First-principles data

With HSE, we obtain for a Ni_Si center in 4H-SiC in P6_3mc, #186 (4H polytype, charge -2, spin 1, on the hexagonal site of Si, about C3v symmetry, nucleus: Ni with 4 C at 2.01 to 2.03 Å, part of the defect and with the most spin) a Voronoi spin population of the atom of 1.554 electrons, a l = 0 projected spin population in the atom's PAW sphere of 0.007 electrons, an integrated p spin density inside the atomic PAW sphere of 0.044 electrons and an integrated d spin density inside the atomic PAW sphere of 1.405 electrons.

With PBEsol on HSE06 geometries, we obtain for a Ru_i center in monoclinic HfO2 in P2_1/c, #14 (charge +2, spin 1, about Ci symmetry, nucleus: Ru with 4 O at 2.00 Å and 2 Hf at 2.56 to 2.57 Å, part of the defect and with the most spin) (remark: the ground state is unsure) a Voronoi spin population of the atom of 1.493 electrons.

Calculations on the H_i–Au_Si center in diamond cubic Si (charge 0, spin 1, about Cs symmetry, nucleus: Si with 4 Si at 2.36 to 2.37 Å, 6.01 Å from the atom with the most spin, mean of 2 alike) with r²SCAN on HSE06 geometries (remark: the ground state is unsure) yield a Voronoi spin population of the atom of 0.033 electrons.

With r²SCAN on HSE06 geometries, we obtain for a Ta_i center in β-Si3N4 (charge -2, spin 1/2, about C1 symmetry, nucleus: Ta with 5 N at 2.39 to 2.69 Å and 3 Si at 2.46 to 2.70 Å, part of the defect and with the most spin) (remark: a lower, rearranged state exists) a Voronoi spin population of the atom of 0.763 electrons.